Computed values

amorphous InGaZnO4, Ga atom (bonded to 4 O; 3.55 Å from the defect) at an O vacancy holding two H (charge +2; as one H on metal and a hydroxyl; the missing O was bonded to 2 In and 1 Zn; nearest metals In at 2.0 Å, In at 2.3 Å, Zn at 2.7 Å, Ga at 3.4 Å and Ga at 3.6 Å) by LAK on r2SCAN geometries (remark: such values missed their lab check; a learned potential made the glass; the structure isn't a minimum in HSE06; the sign means little, as η is near 1) → quadrupole interaction constant C_Q of the ⁷¹Ga nucleus -16.7 MHz